Calculated properties

CaTi2O5 (Pbam, no. 55); HSE06; theoretical energy band gap: 4.3 eV
Gd3O4Cl (Cmcm); r2SCAN; principal EFG component Vzz at the Cl site: -3.94 ×10²¹ V/m²; asymmetry parameter η of the Cl EFG tensor: 0.69; magnitude of the Cl quadrupole coupling constant: 7.79 MHz; highest-frequency Cl NQR line: 4.20 MHz
Ba6PN (C2/m, no. 12); r2SCAN+rVV10; ⟨q_Bader⟩(Ba): 0.64 e; ⟨q_Bader⟩(P): -1.94 e; ⟨q_Bader⟩(N): -1.87 e
C6H7AuN4 (P-1); r2SCAN+rVV10; distance between the nearest nitrogen and hydrogen atoms: 1.04 Å; distance between the nearest carbon and hydrogen atoms: 1.07 Å; distance between the nearest carbon and nitrogen atoms: 1.16 Å; distance between the nearest gold and carbon atoms: 1.97 Å
Pa4OsRh3 (Pmm2, no. 25); r2SCAN; occupation n_6d per Pa atom: 3.0; barycentre of the filled part of the Pa 6d band referenced to the Fermi energy: -2.95 eV; occupation n_5f per Pa atom: 1.6; barycentre of the filled part of the Pa 5f band referenced to the Fermi energy: -1.76 eV; occupation n_5d per Os atom: 6.8; barycentre of the filled part of the Os 5d band referenced to the Fermi energy: -2.83 eV
Sr2Y2Si2O (I4/mmm); r2SCAN; principal EFG component Vzz at the Si site: -0.91 ×10²¹ V/m²; asymmetry parameter η of the Si EFG tensor: 0.00; principal EFG component Vzz at the O site: 1.66 ×10²¹ V/m²; asymmetry parameter η of the O EFG tensor: 0.00; magnitude of the O quadrupole coupling constant: 1.03 MHz; highest-frequency O NQR line: 0.309 MHz
KGaBr4 (R3c, no. 161); r2SCAN+rVV10; magnitude of the Ga quadrupole coupling constant: 5.08 MHz; highest-frequency Ga NQR line: 2.88 MHz
Cs2Cu(SeO4)2·4H2O (P2_1/c, no. 14); r2SCAN; bulk modulus B: 22 GPa